DFT results

Compound, Symmetry, Functional, Remark, Result
Fe5O8, P21/c, r²SCAN+U, -, maximum local moment m_max 3.86 Bohr magnetons; spontaneous magnetization 0.00 T; magnetic energy difference ΔE = E_other − EFM (lowest-energy other order) -189 meV per magnetic atom
Al₄Fe₃Si, "C2/c, monoclinic", r2SCAN, the magnetic order is undecided, maximum local moment m_max 1.91 Bohr magnetons; spontaneous magnetization 0.56 T; Fermi-level spin polarization magnitude 52 %
Co₄SiTh, "P6̄m2, hexagonal", r2SCAN, the magnetic order is undecided, maximum local moment m_max 1.78 Bohr magnetons; spontaneous magnetization 0.61 T; Fermi-level spin polarization magnitude 42 %; magnetic energy difference ΔE = E_other − EFM (lowest-energy other order) 4 meV per magnetic atom
La₂MnO₆Sr, "Pmmn, orthorhombic", r²SCAN+U, -, maximum local moment m_max 2.56 Bohr magnetons; spontaneous magnetization 0.00 T; magnetic energy difference ΔE = E_other − EFM (lowest-energy other order) -22.2 meV per magnetic atom
MnO₂Zn, "Pca2₁, orthorhombic", r²SCAN+U, -, maximum local moment m_max 4.02 Bohr magnetons; spontaneous magnetization 0.00 T; magnetic energy difference ΔE = E_other − EFM (lowest-energy other order) -74.1 meV per magnetic atom
Cr₂NiO₆Zr, "Pc, monoclinic", r²SCAN+U, -, maximum local moment m_max 2.42 Bohr magnetons; spontaneous magnetization 0.46 T; magnetic energy difference ΔE = E_other − EFM (lowest-energy other order) -37 meV per magnetic atom
K₂O₉S₂V, "Cc, monoclinic", r²SCAN+U+rVV10, the magnetic order is undecided, maximum local moment m_max 0.71 Bohr magnetons; spontaneous magnetization 0.06 T; magnetic energy difference ΔE = E_other − EFM (lowest-energy other order) 0.0 meV per magnetic atom
Cu₈F₆₀NiTa₁₀, "Im3̄m, cubic", r²SCAN+U, the magnetic order is undecided, maximum local moment m_max 1.77 Bohr magnetons; spontaneous magnetization 0.01 T; magnetic energy difference ΔE = E_other − EFM (lowest-energy other order) 0.0 meV per magnetic atom
Co₂Ge₅Mn₃, "Cmmm, orthorhombic", r2SCAN, the magnetic order is undecided, maximum local moment m_max 2.57 Bohr magnetons; spontaneous magnetization 0.00 T; Fermi-level spin polarization magnitude 0.00 %; magnetic energy difference ΔE = E_other − EFM (lowest-energy other order) -30 meV per magnetic atom
MnN₂Sc, "P4/nmm, tetragonal", r2SCAN, -, maximum local moment m_max 3.40 Bohr magnetons; spontaneous magnetization 0.00 T; Fermi-level spin polarization magnitude 0.00 %; magnetic energy difference ΔE = E_other − EFM (lowest-energy other order) -114 meV per magnetic atom
Sr2CoSe4, Pc, r2SCAN, -, maximum local moment m_max 2.17 Bohr magnetons; spontaneous magnetization 0.00 T; Fermi-level spin polarization magnitude 0.00 %; magnetic energy difference ΔE = E_other − EFM (lowest-energy other order) -19 meV per magnetic atom
Cu₂O₄Zr, "I4₁/a, tetragonal", HSE06, -, maximum local moment m_max 0.70 Bohr magnetons; spontaneous magnetization 0.33 T